Calculated properties

crystal & case & functional & remark & ⁶⁷Zn NMR quadrupolar coupling parameter C_Q [MHz] & asymmetry η_Q of the quadrupole coupling tensor \\
\hline
amorphous form of InGaZnO4 & Zn atom (bonded to 5 O; 3.78 Å from the defect) at an O vacancy (charge 0; the missing O was bonded to 3 In and 1 Ga; nearest metals Ga at 1.8 Å, In at 2.0 Å, In at 2.3 Å, In at 2.6 Å and Ga at 3.6 Å) & r²SCAN & such values missed their lab check; a learned potential made the glass; it may ionize in a larger cell; the sign means little, as η is near 1 & -13.6 & 0.92 \\